{"formula": "YMg2CP", "sg": "P4mm", "xc": "LDA", "average DOS within approximately ±0.2 eV of the Fermi level [states/eV per atom]": 0.116}
{"formula": "VSnSe4", "sg": "P2/m", "xc": "LDA", "average DOS within approximately ±0.2 eV of the Fermi level [states/eV per atom]": 0.568, "near-E_F spin polarization [%]": 29.00, "maximum site-projected spin moment [μ_B]": 0.742}
{"formula": "IrAg", "sg": "Cmmm", "xc": "r2SCAN+rVV10", "average DOS within approximately ±0.2 eV of the Fermi level [states/eV per atom]": 0.966, "average Fermi velocity [10⁵ m/s]": 4.123}
{"formula": "W2IrAg", "sg": "Pmm2", "case": "at 3 GPa", "xc": "optB86b-vdW", "average DOS within approximately ±0.2 eV of the Fermi level [states/eV per atom]": 0.652, "average Fermi velocity [10⁵ m/s]": 3.978}